{"compound": "hexagonal GeSb2Te4", "space_group": "R-3m, no. 166", "system": "[11-20]–[1-100] shear strain: +5.4%", "method": "PBE", "mean distance to the nearest neighbour [Å]": 2.965, "shortest distance from Ge to its first shell of neighbours [Å]": 2.947, "longest distance from Ge to its first shell of neighbours [Å]": 3.009}
{"compound": "Cd2MgSe3", "space_group": "I-4m2, no. 119", "method": "PBE", "remark": "without LO-TO splitting", "highest zone-center phonon [cm-1]": 280}
{"compound": "Bi4S3Te3", "space_group": "P2/m, no. 10", "method": "MACE-MPA-0+D3(BJ) (machine-learned potential)", "shear modulus (Hill average) [GPa]": 16.72, "Young's modulus (Hill average) [GPa]": 43.70}
{"compound": "Al2NiRu", "space_group": "P4/mmm, no. 123", "method": "RPBE", "elastic constant C13 [GPa]": 107.2, "elastic constant C33 [GPa]": 298.2, "elastic constant C44 [GPa]": 102.9}